Simulation summary

We ran r²SCAN on tetragonal In₅RuY (space group #123) and found that its ρ_calc is 7.908 g cm⁻³, its mean distance to the closest neighbouring atom is 2.886 angstrom, its a is 4.620 angstrom, its c-axis lattice parameter is 7.516 angstrom and its average distance from the Ru site to its 8 nearest neighbors is 2.742 angstrom.
We ran PET-MAD-S 1.6 (machine-learned potential) on monoclinic Pb₃S₄Sn (space group #15) and found that its cell volume per atom is 26.5 Å^3/atom.
When monoclinic As₂BaPd₂ (space group #12) (at 3 GPa) is calculated with HSEsol (remark: doubtful), the density of states N(E) averaged over approximately EF ± 0.2 eV is 0.342 states/eV per atom.
When cubic AgAuZr₆ (space group #200) is calculated with PET-MAD-S 1.6 (machine-learned potential) (remark: without LO-TO splitting), the highest phonon wavenumber at q = 0 (without LO–TO splitting) is 205 cm^-1.
When trigonal BaHg₂P₂ (space group #164) is calculated with r²SCAN, the density of states N(E) averaged over approximately EF ± 0.2 eV is 0.053 states/eV per atom.
We ran r²SCAN on orthorhombic CuS₂Sr (space group #63) and found that its E_f is -1.32 eV atom⁻¹.
When hexagonal CuSb₃Sr₂Zn₂ (space group #194) (at 0.5 GPa) is calculated with PBEsol, the cell volume per atom is 25.7 Å^3/atom.
When trigonal magnesium telluride (space group #164) is calculated with rev-vdW-DF2, the hole effective mass (harmonic mean over directions) is 0.378 m₀, the isotropic shear modulus μ (Hill approximation) is 8.61 GPa, the VRH Young's modulus is 22.69 GPa, the C11 is 47.60 GPa and the C12 is 26.68 GPa.